compound & symmetry & theory & result \\
\hline
AlB2-type CaGa$_{2}$ & - & r2SCAN & PDOS(E$_{F}$) of calcium 3d orbitals per eV per atom of Ca 0.43; PDOS(E$_{F}$) of gallium 4s orbitals per eV per atom of Ga 0.005; PDOS(E$_{F}$) of gallium 4p orbitals per eV per atom of Ga 0.44 \\
Sc$_{2}$Ir$_{5}$P$_{2}$ & P4/mmm & r2SCAN & PDOS(E$_{F}$) of scandium 3d orbitals per eV per atom of Sc 0.16; PDOS(E$_{F}$) of iridium 5d orbitals per eV per atom of Ir 0.38; PDOS(E$_{F}$) of phosphorus 3p orbitals per eV per atom of P 0.11 \\